DFT results

We ran rev-vdW-DF2 on the reaction Mo(N(CH3)2)4* + O* → Mo(CH3NCH2)(N(CH3)2)3* + OH* on Mo(110) precovered with 4.6 O per nm² (lateral cell area: 1.75 nm²) (remark: this method missed its lab check on clean surfaces' barriers; the clean surface's cell may differ in width) and found that its transition-state energy relative to that on the clean surface, both referenced to the gas phase is 0.60 eV. When the reaction H2* → 2 H* on Ru(0001) precovered with 1.3 PhEt per nm² (1.59 nm² cell, PhEt: ethylbenzene) is calculated with r2SCAN+rVV10//rev-vdW-DF2 (remark: the same calculation in rev-vdW-DF2 missed its lab check on clean surfaces' barriers; the clean surface's cell may differ in width), the transition-state energy relative to that on the clean surface, both referenced to the gas phase is 0.06 eV.